Computed values

| crystal | symmetry | case | theory | remark | result |
|---|---|---|---|---|---|
| GeSi5 | No. 156 | - | r2SCAN | - | volume 20.5 Å³/atom |
| Cu2ZnSnS3Se | No. 1 | +3.6% uniaxial strain parallel to [010] | PBE | doubtful: the gap is so narrow that the bands may be crossed or inverted | computed smallest direct gap 0.066 eV |
| TaReSe4 | No. 187 | external pressure of 0.5 GPa | PBE+D3(BJ) | - | lattice constant a 3.380 Å; lattice constant c 12.21 Å; density 9.389 g/cm³; mean distance to the nearest neighbour 2.551 Å; shortest distance from Se to its first shell of neighbours 2.519 Å; longest distance from Se to its first shell of neighbours 2.583 Å |
| WIr3O8 | No. 10 | - | WC | - | density of states within about 0.4 eV of the Fermi level 0.504 states/eV per atom |
| V2TlO4 | Pnma | - | PBE+U | - | magnetic moment 0.43 μB/atom |
| Na2PdBr3Cl | Amm2 | - | r2SCAN | - | volume 26.9 Å³/atom |
| InAlN2 | P3m1 | - | PBE | - | volume 13.2 Å³/atom |
| ordered Ge0.25Si0.75C | No. 156 | with the lattice vectors of PbSi3C4 | PET-OMAD-S (machine-learned potential) | without LO-TO splitting | highest zone-center phonon 756 cm-1 |
| BaFe2PAs | No. 107 | (110) plane strained biaxially by -3% | SCAN | - | volume 17.6 Å³/atom |
| In3Ga2AlSb6 | No. 8 | - | r²SCAN+D3(BJ) | - | electron effective mass 0.04 m_e |
| Hf3NbN4 | P4/mmm | - | revPBE | - | density of states within about 0.2 eV of the Fermi level 0.345 states/eV per atom |
| ordered Ge0.5Si0.5O2 | No. 20 | - | PET-OMAD-S (machine-learned potential) | - | volume 14.6 Å³/atom |
| antifluorite Na2Se | Fm-3m | - | PBEsol | - | lowest optical phonon at the zone centre (negative if imaginary) 160.7 cm⁻¹; mean electronic relative permittivity 3.968; long-wavelength refractive index (mean over directions) 1.992; birefringence (extraordinary less ordinary index) 0.000 |
| Bi2Se | No. 164 | (10-10) plane strained biaxially by +2.4% | GFN1-xTB (tight binding) | - | volume 29.5 Å³/atom |
| Nb4CoSi | P4/mcc | - | PBEsol | - | formation energy -0.39 eV/atom |
| ordered Mn3Sn0.5Ge0.5C | No. 123 | - | SevenNet-0 (machine-learned potential) | - | formation energy -0.12 eV/atom |